Simulation summary

Calculations on TiTeHBr [R3m] with rVV10 (remark: without LO-TO splitting) yield a highest phonon wavenumber at q = 0 (without LO–TO splitting) of 877 cm⁻¹.
Calculations on LaSn2Sb [P4/mmm] with MS-B86bl (remark: doubtful: it includes the strain energy of another functional's geometry) yield a formation energy from the elements of -0.7 eV atom⁻¹.
With DD-RSH-CAM, we obtain for BaSnPbO3 [Cc] a computed energy band gap of 2.7 eV.
Calculations on MgGe2 [R-3m] with PBEsol yield a formation energy from the elements of -0.1 eV atom⁻¹.
With HSE06, we obtain for La2FeCoO6 [R-3] (remark: without LO-TO splitting) a highest phonon wavenumber at q = 0 (without LO–TO splitting) of 713 cm⁻¹.
Calculations on RbBa2TaO5 [Immm] with r2SCAN yield a lattice parameter a of 4.062 angstrom, a unit cell dimension b of 6.530 angstrom, a unit-cell edge length c of 12.08 angstrom, a theoretical density of 6.435 g/cm3 and a ⟨d_NN⟩ of 2.277 angstrom.
With HSE06, we obtain for InAl4P3As2 [Imm2] (biaxially strained by -1.2% in the (001) plane) a longest Al–X distance (X = first-shell neighbor) of 2.452 angstrom and an out-of-plane strain ε_⊥ for the (001) orientation of 1.175 %.
With r2SCAN, we obtain for Na3Tl2InO6 [C2/m] a computed energy band gap of 1.4 eV.